Calculated properties

1. Ca$_2$Cs$_2$BrCl$_5$ (I422): r²SCAN+rVV10 energy of formation -2.61 eV per atom
2. K$_2$CSe$_3$ (C2/c): r2SCAN energy of formation -0.47 eV per atom
3. SCl$_4$ (sulfur tetrachloride) (I-43m): r2SCAN energy of formation -0.26 eV per atom
4. InSb$_2$Se$_3$ (P-3m1): r²SCAN+rVV10 energy of formation -0.38 eV per atom
5. Ti$_3$MnO$_6$ (P1): r²SCAN+U energy of formation -2.98 eV per atom
6. NaCuO$_2$ (sodium cuprate(III)) (C2/m): HSE06 energy of formation -0.95 eV per atom
7. LuOF (lutetium oxyfluoride) (P4/nmm): HSE06+D3 energy of formation -4.01 eV per atom
8. LaRbSe$_2$ (R-3m): PBE energy of formation -1.81 eV per atom
9. HeLiBr (P63mc): r²SCAN+D4 energy of formation -1.08 eV per atom
10. AcNaRb$_2$Cl$_6$ (Fm-3m): r²SCAN+rVV10 energy of formation -2.44 eV per atom
11. VLi$_3$H$_6$ (R-3): r2SCAN energy of formation -0.27 eV per atom
12. Sn2P2S6 (P1): r²SCAN+rVV10 energy of formation -0.41 eV per atom
13. Fe$_2$LiOF$_5$ (C2): PBE+U energy of formation -2.54 eV per atom
14. Sr2ThTiO6 (P21/c): r2SCAN energy of formation -3.48 eV per atom
15. CaSb$_2$ (calcium diantimonide) (P2$_1$/m): r2SCAN energy of formation -0.72 eV per atom
16. FeNiBe2 (P4/mmm): r2SCAN energy of formation -0.28 eV per atom